Simulation summary

Compound & Symmetry & Case & Method & Remark & Result \\
\hline
alpha-germanium telluride & R3m, #160 & Zn atom occupying a Ge lattice site, 1 of 16 replaced & HSE06 & doubtful: it includes the strain energy of another functional's geometry & substitution energy E$_{sub}$ -0.49 eV \\
Ba8Pt3Pd2 & C2/m & (110) surface, 22.9 Å film & HISS & - & mean density of states in a window of roughly ±0.2 eV centred on E$_F$ 0.423 states/eV per atom \\
CsLiPbSe2 & C2/m & (110) surface, 8.6 Å film & LDA & doubtful: it includes the strain energy of another functional's geometry & γ$_{surf}$ 0.33 J/m^2 \\
TiWNiCu & P4mm, #99 & Fe atom occupying a Cu lattice site, 1 of 8 replaced & PBEsol & - & mean density of states in a window of roughly ±0.4 eV centred on E$_F$ 0.902 states/eV per atom; largest on-site spin moment 0.000 μB \\